formula; symmetry; system; functional; calculated band gap [eV]; observed
KScHfTiO6; No. 216; -; r2SCAN meta-GGA; 1.43; -
ordered Rb0.5K0.5HSO3; No. 1; +1.5% uniaxial strain along [001]; DFT (PBEsol); 4.76; -
ordered Zr0.5Ti0.5Pd; No. 123; -; HSE06 hybrid DFT; 0.00; -
hexagonal WSi2; No. 180; -1% uniaxial strain along [0001]; DFT-LDA; 0.00; WSi2 (hexagonal, P6222): band gap 0.4 eV (film, from temperature dependence of resistivity, resistivity versus temperature)
Zn2La3YO8; Amm2; -; DFT (PBEsol); 0.43; -
Y3NiZn2Al3; No. 189; -1% uniaxial strain along [0001]; vdW-DF3-opt1; 0.00; -
CeSc2In3; No. 123; -; HSE06 hybrid DFT; 0.00; -
Ga5N2P2As; No. 44; -; rSCAN; 0.83; -